First-principles data

At the HSE level, YIn(AsO4)2 (I-4m2) shows a calculated least direct gap of 4.55 eV, a density of 5.28 g/cm³ and an energy above competing phases of 34 meV/atom.